Relaxed structures from a DFT study of the reaction H2* → 2 H* on Al-terminated RuAl(100) precovered with 3.7 N(CH3)2 per nm²

They can include metastable forms and reference structures, such as a clean host or a free molecule. Learned potentials proposed many of the starting structures, and made any amorphous part.

A slab (Al48C8H24N4Ru36), relaxed in rev-vdW-DF2 with the first 48 atoms held:
120
Lattice="10.7907 0 0 -4.1503 9.9606 0 0 0 25" pbc="T T F"
Al 0 0 6
Al 4.15 0.83 6
Al 8.3 1.66 6
Al 1.66 2.49 6
Al 5.81 3.32 6
Al -0.83 4.15 6
Al 3.32 4.98 6
Al 7.471 5.81 6
Al 0.83 6.64 6
Al 4.98 7.471 6
Al -1.66 8.3 6
Al 2.49 9.131 6
Ru 2.075 0.415 7.496
Ru 6.225 1.245 7.496
Ru -0.415 2.075 7.496
Ru 3.735 2.905 7.496
Ru 7.886 3.735 7.496
Ru 1.245 4.565 7.496
Ru 5.395 5.395 7.496
Ru -1.245 6.225 7.496
Ru 2.905 7.056 7.496
Ru 7.055 7.886 7.496
Ru 0.415 8.716 7.496
Ru 4.565 9.546 7.496
Al 0 0 8.993
Al 4.15 0.83 8.993
Al 8.3 1.66 8.993
Al 1.66 2.49 8.993
Al 5.81 3.32 8.993
Al -0.83 4.15 8.993
Al 3.32 4.98 8.993
Al 7.471 5.81 8.993
Al 0.83 6.64 8.993
Al 4.98 7.471 8.993
Al -1.66 8.3 8.993
Al 2.49 9.131 8.993
Ru 2.075 0.415 10.489
Ru 6.225 1.245 10.489
Ru -0.415 2.075 10.489
Ru 3.735 2.905 10.489
Ru 7.886 3.735 10.489
Ru 1.245 4.565 10.489
Ru 5.395 5.395 10.489
Ru -1.245 6.225 10.489
Ru 2.905 7.056 10.489
Ru 7.055 7.886 10.489
Ru 0.415 8.716 10.489
Ru 4.565 9.546 10.489
Al 4.122 0.873 11.949
Al 8.302 1.636 11.958
Al 1.661 2.501 12.03
Al 5.763 3.335 11.987
Al -0.776 4.143 11.955
Al 3.314 4.975 12.02
Al 7.421 5.852 11.965
Al 0.863 6.598 11.99
Al 4.987 7.487 12.025
Al -1.682 8.293 11.958
Al 2.552 9.097 11.969
Al 6.63 9.946 11.995
Ru 6.218 1.239 13.415
Ru 7.881 3.742 13.407
Ru -1.25 6.22 13.419
Ru 0.43 8.711 13.402
Ru 2.082 0.373 13.485
Ru -0.464 2.065 13.491
Ru 3.71 2.936 13.642
Ru 5.37 5.37 13.577
Ru 2.884 7.015 13.6
Ru 7.106 7.95 13.646
Ru 4.604 9.618 13.648
Ru 1.291 4.557 13.669
Al 4.156 0.812 14.694
Al -0.85 4.152 14.704
Al 7.477 5.801 14.713
Al 2.478 9.136 14.721
Al 4.988 7.484 14.795
Al 8.137 1.768 14.947
Al 5.876 3.264 14.926
Al 0.725 6.678 14.936
Al -1.495 8.225 14.934
Al 0.078 0.116 15.009
Al 1.576 2.362 14.963
Al 3.362 4.983 15.155
N 0.805 1.208 16.601
N 6.938 2.565 16.551
N -0.329 7.437 16.557
H 5.711 0.87 16.813
H -1.688 5.852 16.826
H 2.566 0.068 16.873
H -0.918 2.402 16.873
H 8.124 4.281 16.857
H 1.06 9.002 16.854
N 3.551 5.001 17.018
H 4.944 6.582 17.141
H 2.289 3.353 17.321
C 6.216 1.63 17.424
C 7.493 3.596 17.439
C -1.042 6.498 17.433
C 0.476 8.284 17.446
C 1.764 0.52 17.478
C -0.195 1.834 17.478
C 4.193 6.054 17.762
C 2.738 4.185 17.886
H 6.692 4.186 17.922
H 5.444 2.154 18.02
H -0.343 5.854 18.001
H 1.189 7.676 18.035
H 6.901 1.112 18.122
H 10.037 1.076 18.061
H 3.485 6.826 18.146
H -2.876 9.676 18.061
H 2.233 1.22 18.195
H 0.274 2.535 18.193
H 8.118 3.153 18.237
H -1.68 7.035 18.16
H -0.15 8.853 18.159
H 1.9 4.749 18.362
H 4.741 5.659 18.645
H 3.331 3.745 18.718
